DFT results

Q: What does PBEsol give for FeSeS (space group Pmn2_1)?
A: The lowest optical phonon at the zone centre (negative if imaginary) is 164.2 cm⁻¹.

Q: What does SevenNet-l3i5 (machine-learned potential) give for AlGaInP3 (space group Imm2)?
A: The lowest optical phonon at the zone centre (negative if imaginary) is 81.60 cm⁻¹.

Q: What does PET-OMAD-S (machine-learned potential) give for ordered Hf0.5Zr0.5RuSb (space group R3m)?
A: The lowest optical phonon at the zone centre (negative if imaginary) is 62.34 cm⁻¹.

Task: estimate the LDA result for Au4O3S3 (space group C2).
Answer: lowest optical phonon at the zone centre (negative if imaginary) 80.37 cm⁻¹

Task: estimate the PBEsol result for ordered InP0.5Sb0.5 (space group P3m1).
Answer: lowest optical phonon at the zone centre (negative if imaginary) 32.51 cm⁻¹

Q: What does EAM (force field) give for PdCoFe2 (space group P4/mmm)?
A: The lowest optical phonon at the zone centre (negative if imaginary) is 127.6 cm⁻¹.

Q: What does EAM (force field) give for Cu3Pd2 (space group R-3m)?
A: The lowest optical phonon at the zone centre (negative if imaginary) is 51.43 cm⁻¹.

Task: estimate the MACE-MPA-0 (machine-learned potential) result for ordered Ba0.5Sr0.5HfO3 (space group I-42m).
Answer: lowest optical phonon at the zone centre (negative if imaginary) -40.52 cm⁻¹